{"formula": "stishovite (SiO2)", "case": "(100) surface plane, 8.4 Å thick film", "xc": "HSEsol", "VBM depth below vacuum [eV]": 10.1, "measured": "SiO2 (amorphous): ionisation energy = 9.4 eV"}
{"formula": "Al2GaAs3(10-10) slab", "sg": "P63mc, hexagonal", "case": "3.5 Å thick film", "xc": "DFT-PBEsol", "VBM depth below vacuum [eV]": 5.5}
{"formula": "CuNaC2(110) slab", "sg": "P4/mmm, tetragonal", "case": "7.9 Å thick film", "xc": "DFT-PBEsol", "VBM depth below vacuum [eV]": 5.1}
{"formula": "ThNa2K2O4(001) slab", "sg": "C2/m, monoclinic", "case": "14.2 Å thick film", "xc": "DFT-PBEsol", "VBM depth below vacuum [eV]": 2.7}
{"formula": "SnZn2GeAs4(100) slab", "sg": "I-4, tetragonal", "case": "11.5 Å thick film", "xc": "BEEF-vdW", "VBM depth below vacuum [eV]": 5.2}
{"formula": "PbCa2Br6", "case": "2D sheet", "xc": "r²SCAN+rVV10", "VBM depth below vacuum [eV]": 7.4}
{"formula": "Sn2CdS3", "sg": "Imm2, orthorhombic", "case": "2D sheet, 1-layer slab", "xc": "rVV10", "VBM depth below vacuum [eV]": 4.6}
{"formula": "Cu2MgSiS2Se2(110) slab", "sg": "Fmm2, orthorhombic", "case": "5.5 Å thick film", "xc": "N12-SX", "VBM depth below vacuum [eV]": 6.5}
{"formula": "BeP2", "sg": "C2/c", "case": "(001) surface, 7.5 Å film", "xc": "DFT-HSE06", "VBM depth below vacuum [eV]": 4.7}
{"formula": "VN(110) slab", "sg": "I41md, tetragonal", "case": "7.5 Å thick film", "xc": "r²SCAN+rVV10", "VBM depth below vacuum [eV]": 3.2}
{"formula": "Sn3ZnO4", "sg": "Amm2", "case": "sheet, 3 layers", "xc": "HISS", "remark": "doubtful", "VBM depth below vacuum [eV]": 4.2}
{"formula": "AlGa2P2Sb(100) slab", "sg": "Imm2, orthorhombic", "case": "8.0 Å thick film", "xc": "DFT-PBEsol", "VBM depth below vacuum [eV]": 5.2}
{"formula": "alpha-cristobalite GeO2(101) slab", "sg": "P41212, tetragonal", "case": "4.1 Å thick film", "xc": "optB86b-vdW", "VBM depth below vacuum [eV]": 8.4}
{"formula": "BiCoTlCl6(11-20) slab", "sg": "P312, trigonal", "case": "10.0 Å thick film", "xc": "DFT-r2SCAN", "remark": "doubtful: the cell isn't fully relaxed", "VBM depth below vacuum [eV]": 6.2}
{"formula": "NiGeO3", "sg": "R-3", "case": "(0001) surface, 18.2 Å film", "xc": "DFT-PBEsol", "VBM depth below vacuum [eV]": 5.1}
{"formula": "VCs2OF5(100) slab", "sg": "I4mm, tetragonal", "case": "6.2 Å thick film", "xc": "DFT-HSE06", "VBM depth below vacuum [eV]": 9.0}